DFT results

the RPA on formation and cohesion (on PBEsol's orbitals) gives LiPtAl$_{2}$ (Fm$\bar{3}$m) a formation energy by the RPA of -0.85 eV per atom.
the RPA on formation and cohesion (on PBEsol's orbitals) predicts that β′-Ni$_{2}$TiAl (remark: from hcp Ti) has a formation energy by the RPA of -0.60 eV per atom.
the RPA on formation and cohesion (on PBEsol's orbitals) gives Y$_{2}$PtSi$_{3}$ (Fmmm) a formation energy by the RPA of -1.03 eV per atom.
the RPA on formation and cohesion (on PBEsol's orbitals) gives NiRhAs (P4/nmm) a formation energy by the RPA of -0.40 eV per atom.